Calculated properties

CaCu4P2(1 1 0) (P42/mnm, #136) | r²SCAN | surface energy γ 1.15 J/m2